Calculated properties

crystal & space group & system & method & remark & result \\
\hline
Na3Li3Zn2NiO6 & P31m, No. 157 & - & DFT-PBEsol & - & formation energy -1.44 eV/atom \\
YZr3 & P63/mmc & (0001) surface, 10.4 Å film & DFT-r2SCAN & - & work function 3.79 eV \\
Li3Tl2Br5 & C2/m, No. 12 & (010)-oriented surface, d_slab = 6.3 Å & DFT-HSE06 & - & calculated band gap 4.12 eV \\
RhAs2 & P21/c, No. 14 & (001)-oriented surface, d_slab = 8.4 Å & DFT-PBEsol & - & surface energy 1.20 J/m2 \\
Mg2SnSiAs4 & I-4, No. 82 & (100)-oriented surface, d_slab = 15.0 Å & HISS & - & ionization energy 5.31 eV \\
Ti4InSbN2 & P-6m2 & neutral N interstitial, 32-atom cell, from the pure elements & DFT (LDA) & doubtful: it includes the strain energy of another functional's geometry & formation energy -0.74 eV \\
Cu2HgGeSe2Te2 & C2, No. 5 & mercury-site indium, 1 out of 4 & HSE12 & - & density of states within about 0.4 eV of the Fermi level 0.123 states/eV per atom \\
Ru2PtNiAl4 & P4/mmm, No. 123 & (110)-oriented surface, d_slab = 4.3 Å & HSE12 & doubtful & density of states within about 0.2 eV of the Fermi level 0.453 states/eV per atom \\
LiBaInCl6 & P312, No. 149 & (11-20)-oriented surface, d_slab = 6.6 Å & HISS & - & ionization energy 8.85 eV \\
Pd8Cu2In & C2/m & (100) surface, 13.2 Å film & DFT-HSE06 & - & work function 4.76 eV \\
Y12Ni6Sn & Im-3, No. 204 & nickel-site palladium, 1 out of 12 & r²SCAN+rVV10 & - & substitution energy -0.91 eV \\
SrLaAgIn & F-43m, No. 216 & (110)-oriented surface, d_slab = 5.5 Å & DFT-PBEsol & - & work function 3.00 eV \\
MgHfO3 & R-3, No. 148 & (10-11)-oriented surface, d_slab = 17.5 Å & HSEsol & - & calculated band gap 5.24 eV \\
IrAgGe2 & Pmn21, No. 31 & (100)-oriented surface, d_slab = 3.7 Å & DFT-PBEsol & - & work function 4.85 eV \\
Pd3In2As & Cmc21, No. 36 & - & optPBE-vdW & doubtful: it includes the strain energy of another functional's geometry & formation energy -0.37 eV/atom \\
SiBi3O7 & C2221, No. 20 & - & DFT-r2SCAN & - & density of states within about 0.4 eV of the Fermi level 0.270 states/eV per atom \\
InGaAl3P5 & P1, No. 1 & neutral gallium vacancy defect, 40-atom cell, μ_i = μ_i(pure element) & PBEsol+D3(BJ) & doubtful: it includes the strain energy of another functional's geometry & formation energy 4.68 eV \\
Ag6InSb & P4/mmm & Au substituting for Ag (next to 8 Ag, 2 In and 2 Sb), 1 in 24 & r²SCAN+D3(BJ)-ATM & - & density of states within about 0.4 eV of the Fermi level 0.256 states/eV per atom \\
hafnon (HfSiO4) & - & (110)-oriented surface, d_slab = 9.3 Å & DFT (LDA) & - & ionization energy 8.19 eV \\
SrRh6GeAs3 & P-6m2, No. 187 & arsenic-site phosphorus, 1 out of 9 & DFT-r2SCAN & - & substitution energy -0.38 eV \\
NbPt6In & P4/mmm, No. 123 & niobium-site titanium, 1 out of 4 & DFT-HSE06 & - & density of states within about 0.4 eV of the Fermi level 0.257 states/eV per atom \\
Mg2ZnV2O8 & C2/m & - & AM05 & doubtful & mean electron effective mass 4.24 m_e \\
MnFePt2Ni12 & P4/mmm, No. 123 & - & PBEsol+DMFT & - & largest lasting moment of a d shell in the paramagnet 3.561 μB; largest instantaneous moment of a d shell 3.718 μB \\
LaRuZn & P-62m, No. 189 & (10-10)-oriented surface, d_slab = 18.0 Å & DFT-HSE06 & - & work function 2.86 eV \\